Calculations on iridium incorporated on the silicon sublattice in zinc-blende SiGe (alloy with ordered site occupancies, energetically preferred defect structure taken separately for each charge) with hybrid DFT (HSE06) (remark: not checked against measurements) yield a relaxation volume (charge +1, Fermi level at the valence band top) of -0.3 Å³, a relaxation volume (charge +1, Fermi level at the conduction band bottom) of -3.2 Å³, a slope of the formation energy with tensile biaxial strain in the (001) plane (charge +1, Fermi level at the valence band top) of 2 meV/% and a slope of the formation energy with tensile strain under uniaxial stress along [110] (charge +1, Fermi level at the valence band top) of 1 meV/%.
Calculations on SiH2Cl adsorbed on Si-terminated C54-TiSi2(111) precovered with 8.8 Br per nm² (1.36 nm² cell) with rev-vdW-DF2 (remark: the surface itself rearranges; the layer has a lower arrangement that the search missed; the search may have missed a lower arrangement of the layer; may include a further rebuilding of the surface; the layer is metastable) yield a net Bader charge on the adsorbate of 0.12 e, a work function change on adsorption of 0.06 eV and a highest harmonic wavenumber of the adsorbate of 2189 cm-1.